Calculated properties

zirconium tin sulfide (ZrSnS4) [Imma], (110) surface plane, 7.7 Å slab; DFT (PBEsol); ionization potential (IP) 6.19 eV
VTe2 [R3m], sheet, 3 layers; r2SCAN+D3(BJ) (remark: doubtful); ionization potential (IP) 5.15 eV
calcium tungsten nitride (Ca3W2N6) [I4/mmm], (101) surface plane, 11.4 Å slab; hybrid DFT (HSE06); ionization potential (IP) 4.42 eV
ScAgSe2 [P-3m1], (10-10) surface, 16.7 Å film; hybrid DFT (HSE06); ionization potential (IP) 5.94 eV
titanium tin sulfide (TiSnS4) [Imma], (110) surface plane, 7.5 Å slab; DFT (r2SCAN); ionization potential (IP) 6.39 eV
SiGe [C2], (100) surface, 12.3 Å film, hydrogen-capped; optB86b-vdW; ionization potential (IP) 4.86 eV
CdHgSSe [P3m1], (11-20) surface plane, 10.6 Å slab; BEEF-vdW; ionization potential (IP) 5.84 eV
SnSeTe [C2/m], (110) surface plane, 3.8 Å slab; TM; ionization potential (IP) 5.80 eV
lithium niobium oxide (Li3NbO4) [Pmn21], (110) surface plane, 8.5 Å slab; DFT-LDA; ionization potential (IP) 6.68 eV
B4 MgS, (11-20) surface plane, 6.0 Å slab; DFT (PBEsol); ionization potential (IP) 6.22 eV
In2AlAs3 [C2221], (110) surface, 5.6 Å film; DFT (r2SCAN) (remark: doubtful: the cells may differ in a second way, such as a distortion that only some of them made, so their differences needn't come from the stated change); ionization potential (IP) 4.61 eV
Pt6Ge3Si [Amm2], (010) surface plane, 3.5 Å slab; DFT (r2SCAN); ionization potential (IP) 5.06 eV